compound  system  functional  remark  result
amorphous InGaZnO4 of low density (5.24 g/cm³)  O atom (bonded to 2 In and 2 Zn; 3.85 Å from the defect) at an O vacancy holding one H (charge -1; as H on metal; the missing O was bonded to 1 Ga and 2 Zn; nearest metals Zn at 1.6 Å, Ga at 1.7 Å, Zn at 2.1 Å, Zn at 2.8 Å and Zn at 3.7 Å)  r²SCAN  not checked against measurements; a learned potential made the glass; it may ionize in a larger cell; metals trap two of the electrons, and in HSE06 such forms are almost never as stable as charge +1; without the cell's charged background, about 0.2 eV higher per unit of positive charge; with the core hole its sign may differ  initial-state contribution to the O 1s binding energy shift from the average over O atoms in the defect-free film -0.59 eV; O 1s binding energy shift without final-state effects, relative to the same atom in the absence of the defect -0.14 eV
W at the Σ5 (210)[001] symmetric tilt grain boundary in fcc Cu  one solute atom per 0.86 nm²  RPBE  only its sign in r2SCAN was checked against measurements  free-surface minus interface segregation energy per solute atom (Rice-Wang, negative = embrittling), with the solute at its as-cleaved surface site 1.68 eV
amorphous In-Ga-Zn oxide (In:Ga:Zn = 3:1:1)  In atom (bonded to 6 O and 1 H; to 7 O without the defect; 2.17 Å from the defect) at interstitial H (charge -1; as H on metal; nearest metals In at 1.8 Å, In at 2.2 Å, Ga at 2.6 Å, In at 2.8 Å and In at 3.4 Å)  LAK on r2SCAN geometries  such values missed their lab check, which had only other elements; a learned potential made the glass; usually not the lowest form at this charge; includes a lasting rearrangement of the glass  ¹¹⁵In nuclear quadrupole coupling constant (C_Q) -316 MHz
initially unpassivated platinum (110) surface with chlorine adsorbed to an areal density of 4.6 atoms/nm²  0.87 nm^2 surface supercell  RPBE//r2SCAN+rVV10  its electronic state is in doubt; r2SCAN+rVV10 missed its lab check on level shifts; r2SCAN+rVV10's magnetism here may be an artefact  φ 5.54 eV; work function change relative to the unmodified surface 0.42 eV
gaseous MoO(NMe2)⁺  triplet, cation of: (dimethylamido)oxomolybdenum  ωB97X-D3(BJ)  -  Mo–O distance 1.635 angstrom; Mo–N distance 1.878 angstrom; N–Mo–O valence angle 127 °
(110) facet of CuI  reaction Cu* + TMEDA(g) → Cu(TMEDA)* (TMEDA = tetramethylethylenediamine) at a top Cu atom (originally bonded to 3 I), 1.52 nm^2 surface supercell  ωB97M-V//r2SCAN+rVV10  not checked against measurements; includes a rearrangement of the surface  ligand uptake energy (negative = exothermic) -1.16 eV
beta-gallium oxide  interstitial O neighboring a Ti atom occupying a Ga lattice site, ground-state structure at each charge state q  HSE06  not checked against measurements  CTL (+1/-1) referenced to the valence band edge, cell volume changed hydrostatically by -1.5% 2.474 eV; CTL (+1/-1) referenced to the valence band edge, cell volume changed hydrostatically by +1.5% 2.402 eV; (+1/-1) charge transition level above the VBM at -1% strain under uniaxial stress along [100] 2.447 eV; (+1/-1) charge transition level above the VBM at +1% strain under uniaxial stress along [100] 2.428 eV
α-cristobalite SiO2(101) with 4.9 single silanols per nm²  band of the antisymmetric C-H stretch of CH3 bonded to In (4 modes per cell) at the reacting site after the step O-H* + InMe3 → O-InMe2* + CH4, 1.6 nm² cell  GGA-PBEsol  not checked against measurements; the product may have lower forms  IR band intensity per simulation cell (electric field along the surface normal) 3.6 km/mol
SiF4 adsorbed on Co/Si-terminated CoSi(100)  -  rev-vdW-DF2  this method missed its lab check  adsorption energy E<sub>ads</sub> (negative = bound) -0.23 eV; ΔE<sub>f</sub> (vs. HF(g), SiH<sub>4</sub>(g), H<sub>2</sub>(g)) -5.38 eV
gaseous IrF3  name: iridium trifluoride  binary-encounter-Bethe (BEB) theory on Hartree-Fock orbitals with an ωB97M-V threshold  not checked against measurements; Hartree-Fock's electronic state may differ from DFT's  σ<sub>ion</sub> (total, electron impact, 100 eV) 7.17 Å²; σ<sub>ion</sub> (total, electron impact, 200 eV) 6.59 Å²; σ<sub>ion</sub> (total, electron impact, 500 eV) 4.37 Å²; σ<sub>ion</sub> (total, electron impact, 1000 eV) 2.79 Å²
Si(100)-(2×1), with one H on each dimer atom  etch step (*Si)Si(OH)3 + HF(g) → *SiH + SiF(OH)3(g) (HF breaking the last Si-Si back bond; once the site has reacted with 2 H2O), 1.18 nm² cell  r2SCAN+rVV10  -  ZPE correction to the activation energy from the adsorbed state -0.14 eV; zero-point energy correction to the transition-state energy, relative to the separated reactants -0.04 eV; ΔZPE of adsorption before reaction 0.1 eV; zero-point correction to ΔE<sub>r</sub>, non-interacting reactants to non-interacting products 0.00 eV
isolated neutral Ne–Rb diatomic system  lowest state found, E(AB) − E(A) − E(B)  scalar-relativistic Hartree-Fock  not checked against measurements  two-body interaction energy at 1.1 Å separation 47.58 eV; two-body interaction energy at 1.2 Å separation 33.97 eV; two-body interaction energy at 1.3 Å separation 24.47 eV; two-body interaction energy at 1.4 Å separation 17.53 eV; two-body interaction energy at 1.5 Å separation 12.43 eV; two-body interaction energy at 1.6 Å separation 8.720 eV